Crystal, Symmetry, Functional, Se 4p electron count per atom (filled states), Centre of gravity of the occupied Se 4p states with respect to the top of the valence band [eV]
monoclinic Bi₄Pb₇Se₁₃, C2/m, r2SCAN+rVV10, 4.6, -2.29